First-principles data

| formula | symmetry | method | remark | result |
|---|---|---|---|---|
| Y6Ru2In | Immm | r²SCAN | - | absorption cross section per unit volume of a small sphere in water from 400 to 700 nm 16 μm²/μm³; absorption cross section per unit volume of a small sphere in water from 700 to 1350 nm 4.8 μm²/μm³ |
| Nb5RhIr4 | P4/mmm | r²SCAN | - | reflectivity at 450 nm 62 %; reflectivity at 550 nm 58 %; reflectivity at 633 nm 54 %; reflectivity at 650 nm 53 % |
| trigonal Np₂PbRb₃O₉ | P3̄m1 | r²SCAN | - | electron effective mass mn* (density of states) 11 m_0; effective density of states at the conduction band edge at 300 K 9.5e+20 cm^-3; spacing of the two lowest conduction bands in the spin channel of the CBM 0.93 eV; valence-band hole effective mass 18 m_0; hole DOS effective mass 9.7 m_0; hole effective density of states (Nv) at 300 K 7.6e+20 cm^-3 |
| monoclinic NaK₃Cs₂Cl₆ | C2/m | r2SCAN+rVV10 shifted to the HSE06 gap | - | long-wavelength index of refraction 1.57; ε_inf 2.46; n(589 nm) 1.59; birefringence Δn at long wavelengths 0.002; optical anisotropy Δn (589 nm) 0.002; νd 48 |
| orthorhombic MnMo₂Ta₃ | Cmmm | r²SCAN | - | reflectivity at 450 nm 55 %; reflectivity at 550 nm 54 %; reflectivity at 633 nm 53 %; reflectivity at 650 nm 54 % |
| SrZnAl | Cmce | r²SCAN | - | average atomic basin volume of strontium from Bader analysis 20.6 Å3; average atomic basin volume of zinc from Bader analysis 28.7 Å3; average atomic basin volume of aluminum from Bader analysis 29.0 Å3 |
| monoclinic CrAlSe₃ | P2₁/m | HSE06 | - | calculated smallest direct band-gap energy Eg,dir 1.79 eV |
| cubic Nb₃CrBa₄O₁₂ | Im3̄m | r2SCAN+U | - | L* (CIELAB colour) 38; a* -2; b* (CIELAB color) -13; chroma in the CIE L*a*b* colour space 13 |
| orthorhombic IrSc₂CoO₈ | Cmmm | r2SCAN+U | - | absolute value of the spin moment μS at the Co site (SOC included) 2.77 μB; absolute value of the spin moment μS at the Ir site (SOC included) 0.58 μB; total spin moment (SOC included) 2.17 μB per formula unit |
| Sr3Mn4Ge4 | I-43m | r²SCAN | - | nearest-neighbour bond length d(Mn–Ge) 2.52 angstrom; nearest-neighbour bond length d(Sr–Ge) 3.25 angstrom |
| rhombohedral Sn₈Au₆Ba | R3̄ | r²SCAN | - | nearest-neighbour bond length d(Au–Sn) 2.72 angstrom; nearest-neighbour bond length d(Ba–Au) 3.39 angstrom |
| Ti2Rh3Zn | P4/mmm | r²SCAN | - | density of electronic states at εF 0.57 per eV per atom |
| monoclinic TbGdCl₆ | C2 | r2SCAN+rVV10 | 4f levels left out | calculated band-gap energy 4.1 eV |
| monoclinic Zn₂SrBa₂P₄ | C2/m | r2SCAN+rVV10 | - | formation energy per atom -1.0 eV per atom |
| V2RhPd6 | C2/m | r²SCAN | - | net magnetization 0.0 Bohr magnetons per atom |
| rhombohedral Ni₇V₆ | R3̄m | r²SCAN | - | net magnetization 0.3 Bohr magnetons per atom |